| formula | space group | theory | result |
|---|---|---|---|
| ZrNb2O6F2 | Cm | HSE | calculated band gap 3.3 eV |
| Li3TlF6 | P-3c1 | r²SCAN | electronic permittivity 2.35; lowest optical vibration at Γ 49 cm⁻¹; highest vibration at Γ, with the longitudinal shift 566 cm⁻¹ |